PET-OMAD-S (machine-learned potential) run on cubic LiPtIn2 (Fm-3m, cubic) (remark: without LO-TO splitting) finished: maximum zone-center phonon frequency (no LO-TO splitting) = 302 1/cm
DFT (PBEsol) run on trigonal Ni2AuIn2 (P3m1, trigonal) finished: volume per atom = 16.6 Å³/atom
SevenNet-0 (machine-learned potential) run on Zr2AlN (R-3m) finished: minimum optical phonon frequency ω_min at the Γ point (imaginary modes negative) = 123.1 1/cm
GFN1-xTB (tight binding) run on rhombohedral SnSi7 (R3, rhombohedral), (0001) plane strained biaxially by +1.5% finished: E(ε) − E(0) = 4.166 meV per atom, average in-plane stress (tensile positive) = 2.157 GPa
hybrid DFT (HSE06) run on rhombohedral CdTiBr6 (R-3, rhombohedral) finished: volume per atom = 28.8 Å³/atom
DFT (PBEsol) run on Y3Sb2Te (P-3m1) finished: formation energy from the elements = -1.31 eV per atom
HSE12 run on BeCu2SnS4 (I-42m) finished: calculated bandgap = 1.77 eV
DFT (r2SCAN) run on trigonal GeSi2 (P3m1, trigonal), +2.4% [0001] uniaxial strain finished: volume per atom = 21.2 Å³/atom